First-principles data

Ti₂N in P4₂/mnm, no. 136, Sᵢ migration, resting state: S_N + kicked-out N | PBEsol on rescaled r2SCAN geometries (remark: not checked against measurements; the lowest interstitial has a host atom off its site, which may take a high barrier to reach; in the undisturbed crystal it would dissolve less, bind to vacancies more strongly and perhaps move faster; reaching this path from the most stable site may cost more) | Em along [001] (no ZPE) 0.62 eV | migration energy Em along [001] including r2SCAN ZPE 0.60 eV
VN in P-6m2, Cl migration by the interstitial mechanism, at rest Cl takes a site of N and pushes that atom out | r2SCAN (remark: not checked against measurements; the lowest interstitial has a host atom off its site, which may take a high barrier to reach; in the undisturbed crystal it would dissolve less, bind to vacancies much more strongly and perhaps move faster; the small cell strains the interstitial, raising its energy; the small cell strains the saddle, raising its energy; a lower path may have been missed) | Em along [001] (no ZPE) 5.07 eV | zero-point-corrected activation energy for migration in the [001] direction 5.07 eV